* RhBi4 [C2/m], neutral Rh vacancy, 30-atom cell, Rh-rich: PBEsol energy of formation 1.05 eV
* orthorhombic HfCoSi2 [#63]: r²SCAN electronic density of states near the Fermi level (within about 0.2 eV) 0.377 states/eV per atom
* hexagonal Sc2ZrAl6 [#191], (10-10) facet, t_film = 13.3 Å: r²SCAN+rVV10 work function 4.38 eV
* monoclinic CaNbSi2O7 [#5], neutral native O interstitial, 33-site supercell, all Δμ = 0 relative to the elemental phases: HSE06 (remark: doubtful: it includes the strain energy of another functional's geometry) energy of formation -3.06 eV